Cu2HgSiS4 (space group #121), temperature: 600, bands: hse06, carriers: holes, doping: 19
functional: AMSET without the carriers' screening of phonons (r²SCAN's bands fitted to HSE06's, with spin-orbit coupling)
p-type carrier mobility at 600 K computed with AMSET: 8 cm² V⁻¹ s⁻¹
hole drift mobility along the second-best axis at T = 600 K from AMSET: 8 cm² V⁻¹ s⁻¹
POP share of the total hole scattering rate at 600 K (pure crystal): 95 %
polar optical phonon scattering rate of holes in the pure crystal at 600 K: 203.4 per ps
AMSET carrier mobility at a p-type doping level of 10¹⁹ cm⁻³ and T = 600 K: 7 cm² V⁻¹ s⁻¹
AMSET-predicted p-type electrical conductivity at a carrier density of 10¹⁹ cm⁻³ and T = 600 K: 11 S/cm

Ca3SnF2 (space group Cmcm)
functional: AMSET without the carriers' screening of phonons (r²SCAN's bands fitted to HSE06's, with spin-orbit coupling)
p-type carrier mobility at 600 K computed with AMSET: 2 cm² V⁻¹ s⁻¹
maximum p-type power factor at 600 K from AMSET: 3.6 μW/(cm K²)
p-type Seebeck coefficient S (10¹⁹ cm⁻³, 600 K, AMSET): 472 μV K⁻¹
figure of merit zT at 600 K and optimal hole doping, using an assumed value of κl: 0.19
hole drift mobility along the second-best axis at T = 600 K from AMSET: 2 cm² V⁻¹ s⁻¹
polar optical phonon scattering rate of holes in the pure crystal at 600 K: 366.5 per ps